Calculated properties

r2SCAN+rVV10 predicts that GeCl$_{4}$ on α-cristobalite SiO$_{2}$(101) with 2.4 trimethylsiloxy and 2.4 OH groups per nm² (molecularly adsorbed at 0.61 per nm²) (remark: distant slab atoms move, so it may depend on the cell's size; one of several forms of this termination) has a surface preparation energy (distortion to the adsorption geometry) of 0.09 eV, a deformation energy of the adsorbate of 0.01 eV, an adsorbate-slab interaction energy, excluding deformation energies of -0.49 eV, a nonlocal correlation contribution to the adsorption energy (dispersion) of -0.34 eV, a ΔZPE_ads of 0.01 eV and a highest-frequency harmonic mode of the adsorbate of 449 cm-1.
r2SCAN+rVV10 gives SiH$_{2}$I$_{2}$ adsorbed on H-terminated Si(100)-(2×1) with one H per dimer atom (molecularly adsorbed at 0.85 per nm²) a surface preparation energy (distortion to the adsorption geometry) of 0.01 eV, a deformation energy of the adsorbate of 0.00 eV, an adsorbate-slab interaction energy, excluding deformation energies of -0.38 eV, a nonlocal correlation contribution to the adsorption energy (dispersion) of -0.30 eV, a ΔZPE_ads of 0.01 eV and a highest-frequency harmonic mode of the adsorbate of 2254 cm-1.